Formula  Method  Remark  Ballistic conductance per area (across the (0001) plane) [×10¹⁵ S/m²]  Ballistic conductance per area (across the (10-10) plane) [×10¹⁵ S/m²]  Ballistic conductance per area (across the (11-20) plane) [×10¹⁵ S/m²]  Ballistic conductance per area (across the (10-11) plane) [×10¹⁵ S/m²]  Ballistic conductance per area (mean over all planes) [×10¹⁵ S/m²]
hexagonal Laves phase ReBe2  r2SCAN + SOC  not checked against measurements  0.808  0.684  0.683  0.727  0.744